In2Po3 (space group Imm2); r2SCAN+rVV10; g(EF) 0.015 per eV per atom